Computed values

As8 Ni4 Zr7 (No. 6) by r²SCAN-L → net spin moment 0.00 μB/atom
Cu2NbSi (Cmcm) by LDA → formation enthalpy -0.38 eV per atom
Al2 Hg1 S3 (No. 164), (0001) facet by r²SCAN → surface energy γ 0.02 J m-2
Cs3 Cu6 Re1 Se8 Te4 Ti2 (No. 1), neutral Cu monovacancy (VCu), under copper-rich conditions by r²SCAN → ΔE_f 0.84 eV
Ge8 Sb1 Te1 (No. 36) by r²SCAN+D4 → average volume per atom 26.0 Å3/atom
RbCuHfS3 (Cmcm) by r²SCAN → average volume per atom 22.4 Å3/atom
Mg6 S5 Se1 (No. 12) by r²SCAN → crystallographic density D_x 2.95 g/cm³, formation energy with respect to competing phases 9 meV atom⁻¹, cohesive energy per atom 3.93 eV per atom
NaTlCd2Te4 (I-42m) by r²SCAN+rVV10 → bulk modulus B 32 GPa
Ba2 Ca1 Cr1 O6 (No. 46) by r²SCAN+U → computed direct gap E_g^dir 0.90 eV
ThZnAsN (P4/nmm) by r²SCAN → average volume per atom 18.9 Å3/atom
Nd7Sc8ThO24 (Pm) by r²SCAN → average volume per atom 13.0 Å3/atom
Co1 I3 Ir2 Te3 (No. 131) by r²SCAN → formation enthalpy -0.21 eV per atom